With DFT-r2SCAN, we obtain for La₂NiSnO₆ (P2₁/c, monoclinic) a net spin moment of 0.20 μB per atom.
With DFT-PBE, we obtain for ZrVCo (Amm2) a net spin moment of 0.00 μB per atom.
With DFT-r2SCAN, we obtain for LaCrTeO₆ (P3̄1c, trigonal) (+1.5% uniaxial deformation along [112̄0]) a net spin moment of 0.33 μB per atom.
Calculations on a two-dimensional crystal of NiO with DFT-PBEsol yield a net spin moment of 0.49 μB per atom.